First-principles data

When the HCOOH/β-Si3N4(0001) adsorption system with site densities of 6.0 per nm² for OH and 6.0 per nm² for NH (coverage 0.67 per nm², intact) is calculated with HSE06-D3//r2SCAN+rVV10 (remark: not checked against measurements; the surface is metastable, as it has a lower form), the adsorption energy (negative if bound) is -0.71 eV.
When CF4 adsorbate on a bare germanium (100) substrate, p(2×2) buckled-dimer surface (coverage 0.78 per nm², intact) is calculated with ωB97M-V//r2SCAN+rVV10 (remark: the same calculation in r2SCAN+rVV10 missed its lab check), the adsorption energy (negative if bound) is -0.24 eV.
When N,N'-di-tert-butylacetamidine adsorbed on α-cristobalite SiO2(101) with 4.9 single silanols per nm² (coverage 0.61 per nm², intact) is calculated with RPBE-D3//r2SCAN+rVV10 (remark: the same calculation in r2SCAN+rVV10 missed its lab check), the adsorption energy (negative if bound) is -1.14 eV.
When H2O adsorbed on the Ru(10-15) surface is calculated with rev-vdW-DF2 (remark: this method missed its lab check), the adsorption energy (negative if bound) is -0.84 eV.
When CH4 adsorbed on the Mo(321) surface is calculated with RPBE//rev-vdW-DF2 (remark: the same calculation in rev-vdW-DF2 missed its lab check), the adsorption energy (negative if bound) is 0.11 eV.
When W(NtBu)2(NMe2)2 adsorbed on hydroxylated α-Al2O3(0001), with 15.3 bridging OH per nm² (coverage 0.73 per nm², intact) is calculated with rev-vdW-DF2//r2SCAN+rVV10 (remark: not checked against measurements), the adsorption energy (negative if bound) is -0.90 eV.
When GeH4 adsorbate on a bare silicon (100) substrate, p(2×2) buckled-dimer surface (coverage 0.85 per nm², intact) is calculated with RPBE-D3//r2SCAN+rVV10 (remark: the same calculation in r2SCAN+rVV10 missed its lab check; at best metastable, as a reacted form is lower in r2SCAN+rVV10), the adsorption energy (negative if bound) is -0.33 eV.
We ran vdW-DF2 on H2S on clean CoSi2(111) with a Si-Co-Si trilayer termination (coverage 0.91 per nm², intact) (remark: not checked against measurements; at best metastable, as a reacted form is lower in r2SCAN+rVV10) and found that its adsorption energy (negative if bound) is -0.13 eV.
When HfF4 on C(100)-(2×1):H with one H per dimer carbon (coverage 0.99 per nm², intact) is calculated with r2SCAN+rVV10 (remark: not checked against measurements), the adsorption energy (negative if bound) is -0.36 eV.
When SiH2Br2 adsorbed on Si-terminated TaSi2(10-12) is calculated with r2SCAN+rVV10//rev-vdW-DF2 (remark: the same calculation in rev-vdW-DF2 missed its lab check; some starts fell apart, so it may be short-lived), the adsorption energy (negative if bound) is -1.00 eV and the formation energy (against HBr(g), SiH4(g) and H2(g)) is -2.60 eV.
When CH3CHNCH3 adsorbed on Al/Ni-terminated NiAl(110) is calculated with rev-vdW-DF2 (remark: this method missed its lab check), the adsorption energy (negative if bound) is -0.98 eV and the formation energy (against CH4(g), NH3(g) and H2(g)) is 2.48 eV.
When GeH4 adsorbate on the clean (111) surface of copper (coverage 1.14 per nm², intact) is calculated with rev-vdW-DF2 (remark: the same calculation in r2SCAN+rVV10 missed its lab check; at best metastable, as a reacted form is lower in r2SCAN+rVV10), the adsorption energy (negative if bound) is -0.26 eV.
When SiH3Cl on H-terminated Si0.5Ge0.5(100)-(2×1), with one H per dimer atom (coverage 0.82 per nm², intact) is calculated with rev-vdW-DF2//r2SCAN+rVV10 (remark: not checked against measurements; one random arrangement of the alloy), the adsorption energy (negative if bound) is -0.27 eV.
We ran r2SCAN+rVV10 on AlCl3 on (1×1)-H/Co(0001), H at fcc sites (coverage 1.19 per nm², intact) (remark: not checked against measurements; counts from the monomer, though the vapour can be largely dimers) and found that its adsorption energy (negative if bound) is -0.70 eV.
We ran rev-vdW-DF2//r2SCAN+rVV10 on CF adsorbed on the hydroxylated monoclinic ZrO2 (-111) surface (4.5 bridging OH/nm²) (coverage 0.75 per nm², intact) (remark: not checked against measurements; at best metastable, as a reacted form is lower in r2SCAN+rVV10; a bond of the surface opens) and found that its adsorption energy (negative if bound) is -1.93 eV.
When SiBr3Cl adspecies on the Si termination of Mo3Si(110) is calculated with RPBE//rev-vdW-DF2 (remark: the same calculation in rev-vdW-DF2 missed its lab check), the adsorption energy (negative if bound) is 0.42 eV and the formation energy (against HCl(g), SiH4(g), HBr(g) and H2(g)) is -2.23 eV.